Computed values

Formula	Symmetry	Functional	Phonon free energy at 50 K [meV per atom]	Phonon free energy at 100 K [meV per atom]	Phonon free energy at 200 K [meV per atom]	Phonon free energy at 298 K [meV per atom]	Phonon free energy at 600 K [meV per atom]	Phonon free energy at 1000 K [meV per atom]
Cr1 Cs1 O7 V2	P2/c, monoclinic	r2SCAN+U	73	71	61	45	-40	-208
B4 C3 Ni4 Y3	I4/mmm, tetragonal	DFT (r2SCAN)	70	68	60	44	-40	-207
Ge1 Mg1 O3	P2_1/m, monoclinic	r2SCAN+rVV10	78	77	70	57	-19	-172
Bi1 Cu3 Se4	Pmn2_1, orthorhombic	DFT (r2SCAN)	22	16	-11	-49	-209	-481